Bi2MnInO6 (bismuth manganese indium oxide) (space group P1, #1) by r2SCAN+U -> effective mass of electrons 1.40 mₑ
KIn2Sn2Cl7 (potassium indium tin chloride) (space group Imm2, #44) by r2SCAN+rVV10 -> effective mass of electrons 1.50 mₑ
RbSnH (rubidium tin hydride) (space group P21/m, #11) by r2SCAN+rVV10 -> effective mass of electrons 0.18 mₑ
Ba2Pb(AsO4)2 (space group R-3m, #166) by r2SCAN meta-GGA -> effective mass of electrons 0.97 mₑ
Mn2Si(P2O7)2 (space group C2/c, #15) by r2SCAN+U -> effective mass of electrons 0.52 mₑ
C8H8ClN3O5Ru (space group P-1, #2) by r2SCAN+rVV10 -> effective mass of electrons 7.20 mₑ
bismuth(III) carbonate (space group I213, #199) by r2SCAN meta-GGA -> effective mass of electrons 1.90 mₑ
Cu2(AsO4)Cl (space group P21/m, #11) by r2SCAN meta-GGA -> effective mass of electrons 12.00 mₑ
K2WOCl5 (space group I4mm, #107) by r2SCAN+U+rVV10 -> effective mass of electrons 3.30 mₑ
Rb2CaMnF6 (rubidium calcium manganese fluoride) (space group Fm-3m, #225) by r2SCAN+U -> effective mass of electrons 0.50 mₑ
Tl2PtI4 (thallium platinum iodide) (space group P4/mmm, #123) by r2SCAN+rVV10 -> effective mass of electrons 0.51 mₑ
C19H15BrO3 (space group P-1, #2) by r2SCAN+rVV10 -> effective mass of electrons 5.00 mₑ
K2Mg3O4 (potassium magnesium oxide) (space group C2/c, #15) by r2SCAN meta-GGA -> effective mass of electrons 0.42 mₑ
C2H10N12O (space group P-1, #2) by r2SCAN+rVV10 -> effective mass of electrons 7.00 mₑ
FrTl4F5 (francium thallium fluoride) (space group C2/m, #12) by r2SCAN meta-GGA -> effective mass of electrons 0.65 mₑ
C15H18N2O5 (space group P-1, #2) by r2SCAN+rVV10 -> effective mass of electrons 13.00 mₑ
Tl2NiHfO6 (thallium nickel hafnium oxide) (space group R3, #146) by r2SCAN+U -> effective mass of electrons 0.31 mₑ
K3ZrS3 (potassium zirconium sulfide) (space group C2/m, #12) by r2SCAN+rVV10 -> effective mass of electrons 0.88 mₑ
K3La2USe6 (potassium lanthanum uranium selenide) (space group C2/m, #12) by r2SCAN+rVV10 -> effective mass of electrons 0.61 mₑ
Ba2GdBiO6 (barium gadolinium bismuth oxide) (space group C2/m, #12) by r2SCAN meta-GGA -> effective mass of electrons 0.50 mₑ
SrCdMnF6 (strontium cadmium manganese fluoride) (space group P42nm, #102) by r2SCAN+U -> effective mass of electrons 0.55 mₑ
HgCdI2 (space group R3m) by r2SCAN+rVV10 -> effective mass of electrons 0.44 mₑ
caesium periodate (space group Pnma, #62) by r2SCAN meta-GGA -> effective mass of electrons 0.81 mₑ
CsHgRhCl6 (cesium mercury rhodium chloride) (space group P312, #149) by r2SCAN+rVV10 -> effective mass of electrons 7.70 mₑ